First-principles data

We ran HSE06 on BeHgSe3Zn (Imm2, No. 44) (in the unit cell of BeHgZnS3) (remark: without LO-TO splitting) and found that its highest optical phonon frequency at Γ is 569 1/cm.
When ScTi5 (P-62m, No. 189) is calculated with PET-MAD-S 1.6 (machine-learned potential) (remark: without LO-TO splitting), the highest optical phonon frequency at Γ is 250 1/cm.
We ran PBEsol on AsBi2Ca4SbZn2 (Cm, No. 8) (remark: without LO-TO splitting) and found that its highest optical phonon frequency at Γ is 247 1/cm.
When AlPt6Ti (P4/mmm, No. 123) is calculated with EAM (force field) (remark: without LO-TO splitting), the highest optical phonon frequency at Γ is 269 1/cm.
When Hf2NiRu3 (R-3m, No. 166) is calculated with PBEsol (remark: without LO-TO splitting), the highest optical phonon frequency at Γ is 322 1/cm.
When PtNiO4 (P2/m) is calculated with HSE06+D3(BJ) (remark: without LO-TO splitting), the highest optical phonon frequency at Γ is 659 1/cm.
We ran vdW-DF-cx on NTaTi3 (Pm-3m, No. 221) (remark: without LO-TO splitting) and found that its highest optical phonon frequency at Γ is 603 1/cm.
We ran PBEsol on AuMg4Tl (I422, No. 97) (remark: without LO-TO splitting) and found that its highest optical phonon frequency at Γ is 250 1/cm.